Calculated properties

K₃Na₂Se₄I (space group R3m) was studied in derived from HSE06 under pressure (with r2SCAN+rVV10's cells and pressures), where its absolute value of dE_g/d ln V in HSE06 equals 0.00 eV.